DFT results

crystal & symmetry & method & result \\
\hline
YAgGe$_2$ & P4/mmm, tetragonal & r2SCAN & worst-axis resistivity scaling figure of merit ρ$_0$ × λ 12.5 ×10⁻¹⁶ Ω m² \\
Zr$_2$Co$_3$Si & P6$_3$/mmc, hexagonal & r2SCAN & worst-axis resistivity scaling figure of merit ρ$_0$ × λ 20.7 ×10⁻¹⁶ Ω m² \\
Ca$_3$Pt$_2$Au & P4/mmm, tetragonal & r2SCAN & worst-axis resistivity scaling figure of merit ρ$_0$ × λ 20.8 ×10⁻¹⁶ Ω m² \\
FeRhPt$_2$ & P4/mmm, tetragonal & r2SCAN & worst-axis resistivity scaling figure of merit ρ$_0$ × λ 8.98 ×10⁻¹⁶ Ω m²; spin polarization of the current 27 % \\
La$_4$SbSe$_2$S & Imma, orthorhombic & r²SCAN+rVV10 & worst-axis resistivity scaling figure of merit ρ$_0$ × λ 28.2 ×10⁻¹⁶ Ω m² \\
La2Mg4FeRh & Amm2 & r2SCAN & worst-axis resistivity scaling figure of merit ρ$_0$ × λ 78.3 ×10⁻¹⁶ Ω m² \\
BaPdInGe2 & I4mm & r2SCAN & worst-axis resistivity scaling figure of merit ρ$_0$ × λ 21.1 ×10⁻¹⁶ Ω m² \\
Ba4Cu3Ag & Pmm2 & r2SCAN & worst-axis resistivity scaling figure of merit ρ$_0$ × λ 29.1 ×10⁻¹⁶ Ω m² \\